Computed values

crystal; space group; system; method; remark; result; lab value
3R-MoS2; R3m; sheet, 4 layers; DFT (r2SCAN); doubtful; electron affinity (EA) 4.5 eV; MoS2 (P63/mmc): electron affinity = 4 eV
(11-20) hexagonal close-packed yttrium surface; -; 7.2 Å film; DFT-PBEsol; -; surface energy γ 1.1 J m-2; -
rubidium cesium platinum iodide (RbCsPtI6); F-43m; Ba substitutional on Rb, 1 in 4; PET-MAD-S 1.6 (machine-learned potential); -; ΔE_sub -2.4 eV; -
KZnBi; P4/nmm; (100) surface, 7.1 Å film; rSCAN; -; workfunction 3.0 eV; -
Au2CuSn3 intermetallic; P-6m2; -; DFT-PBEsol; -; electronic DOS in a window of about ±0.4 eV centered on the Fermi energy 0.329 states/eV per atom; -
Cs2ZrI6; Fm-3m; (111) surface, 20.0 Å film; WC; -; electron affinity (EA) 3.8 eV; -
hafnium tantalum niobium carbide (HfTaNbC3); Imm2; -; DFT-PBEsol; -; heat of formation -0.8 eV per atom; -
Sn2STe; Cm; (010) surface, 4.3 Å film; DFT-PBE; doubtful: it includes the strain energy of another functional's geometry; surface energy γ 0.1 J m-2; -
(110) B2 cobalt aluminide surface; Pm-3m; 12.1 Å film; DFT-PBE; -; theoretical band gap E_g 0.0 eV; bulk CoAl (Pm-3m): band gap = 0 eV (metallic, no gap)
MgSO4 (magnesium sulphate); Cmcm; -; DFT (r2SCAN); -; hole effective mass (harmonic mean over directions) 2.587 m0; -
GeLi4OS3; Cmc2_1; -; vdW-DF; -; average electron effective mass 1.00 m0; -
Ga5InP3Sb3; Pm; -; MS2; doubtful: it includes the strain energy of another functional's geometry; heat of formation -0.2 eV per atom; -